(1 1 0) IrRuBiBa₃O₉ surface (Cc), top layer a half-occupied layer of Ba₂Bi₂, then O, 2 O and 2 O and, on the other side, top layer a half-occupied layer of Ba₂Bi₂, then O and 2 O; r²SCAN; mean surface energy: 0.68 J/m²; mean tensile surface stress averaged over directions: 1.1 N/m
(1 1 0) Ge₇Si₂₅ surface (P1), top layer Ge₄Si₄, then GeSi₇ and, on the other side, top layer Ge₂Si₆, then 8 Si; r²SCAN; mean surface energy: 1.36 J/m²; empty surface states below conduction bottom: 0.73 eV; mean tensile surface stress averaged over directions: 0.9 N/m
GeTe2 (I-42d), (001) surface, ending in Ge over 2 Te and, on the other side, ending in 2 Te over Ge; r²SCAN+rVV10; mean surface energy: 0.43 J/m²; mean tensile surface stress averaged over directions: 0.5 N/m
(1 1 0) SnZr₈ surface (I4/mmm), top layer Zr₂Sn, then 3 Zr and, on the other side, top layer 3 Zr, then 3 Zr; r²SCAN; mean surface energy: 1.52 J/m²; mean tensile surface stress averaged over directions: 1.7 N/m
(1 0 0) Ir₁₉Mg₁₀B₁₆ surface (I-43m), top layer 2 B, then 2 B and 2 Ir and, on the other side, top layer Mg, then Mg₂B₄; r²SCAN; mean surface energy: 1.87 J/m²; mean tensile surface stress averaged over directions: 1.5 N/m
(1 0 1) CoCaN surface (P4₂/mmc), top layer Co, then Ca and, on the other side, top layer Ca, then CoN₂; r²SCAN; mean surface energy: 1.45 J/m²; mean tensile surface stress averaged over directions: 1.8 N/m
(0001) GaInZn₂Sc₄ surface (R-3m), top layer a half-occupied layer of Zn, then Sc; r²SCAN; mean surface energy: 1.45 J/m²; mean tensile surface stress averaged over directions: 1.1 N/m
Ba2TmNbO6 (Fm-3m), (100) surface, ending in O over 2 Ba and, on the other side, ending in TmNbO4 over O; r²SCAN; mean surface energy: 1.13 J/m²; filled surface states above valence top: 0.73 eV; empty surface states below conduction bottom: 0.17 eV; mean tensile surface stress averaged over directions: 1.7 N/m
(1 0 1) Sc₂La₂O₅ surface (Imma), top layer La₄O₃, then 2 O and, on the other side, top layer 2 O, then Sc₄O₃; r²SCAN; mean surface energy: 1.10 J/m²; mean tensile surface stress averaged over directions: 0.7 N/m
(1 0 1) Al₃Ru₄Ti surface (I4/mmm), top layer a half-occupied layer of Ru, then Ti and, on the other side, top layer a half-occupied layer of Ru, then Al, Ru, Al, Ru and Al; r²SCAN; mean surface energy: 2.87 J/m²; mean tensile surface stress averaged over directions: 2.3 N/m
(10-11) Al₅Co₂ surface (P6₃/mmc), top layer Al, then 2 Co and, on the other side, top layer 2 Al, then 2 Al and Al; r²SCAN; mean surface energy: 1.93 J/m²; mean tensile surface stress averaged over directions: 1.4 N/m
(2 1 0) Al₃Y₅C₄ surface (P4/mbm), top layer Y, then Y and YAlC₂ and, on the other side, top layer YC, then Al; r²SCAN; mean surface energy: 1.57 J/m²; mean tensile surface stress averaged over directions: 1.0 N/m
ErMgPd (P-62m), (11-20) surface, ending in Mg over 2 Er and, on the other side, ending in 2 Mg over 3 Pd; r²SCAN; mean surface energy: 1.10 J/m²; mean tensile surface stress averaged over directions: 1.3 N/m
(0 0 1) CoFeB₂ surface (Amm2), top layer Co, then B and, on the other side, top layer Fe, then B; r²SCAN; mean surface energy: 2.48 J/m²; mean tensile surface stress averaged over directions: 3.2 N/m
KIn3Cr2O8(OH)6 (R-3m), (01-12) surface, ending in 2 O over 2 H, KIn, 2 H, 2 O, O, 2 O, O and CrH and, on the other side, ending in O over 2 O, O and Cr; r²SCAN; mean surface energy: 0.56 J/m²; filled surface states above valence top: 0.80 eV; mean tensile surface stress averaged over directions: 0.5 N/m
(0 0 1) AlIn₂P₃ surface (I-4m2), top layer a half-occupied layer of In, then P and In and, on the other side, top layer a half-occupied layer of In, then P and Al; r²SCAN; mean surface energy: 1.18 J/m²; filled surface states above valence top: 0.25 eV; empty surface states below conduction bottom: 0.68 eV; mean tensile surface stress averaged over directions: 1.6 N/m